Computed values

Formula & Symmetry & Case & Functional & Result & experimental value \\
\hline
wurtzite MgO & - & (11-20) slab, thickness t = 8.3 Å & r2SCAN+D4 & EA 2.08 eV & MgO (Fm-3m): electron affinity = 1.2 eV \\
Ga2InN3 & R3 & As substituting for N (site 1 of 4), 1 in 12 & DFT (PBEsol) & calculated largest gap near EF 0.570 eV; calculated HOMO-LUMO gap 0.570 eV & - \\
TiGeSi & Fdd2 & (010) surface, 10.8 Å film & PET-OMat-S (machine-learned potential) & E_surf 1.50 J/m² & - \\
InGaMgO4 & #160 & - & DFT (PBEsol) & mean atomic volume 11.7 Å^3/atom & - \\